Computed values

monoclinic Y₂Be₂ZrO₇ (#15)
functional: HSE06
calculated VBM–CBM gap: 4.78 eV

Zr3Nb4N8 (P2/m)
functional: HSE06
calculated VBM–CBM gap: 0.00 eV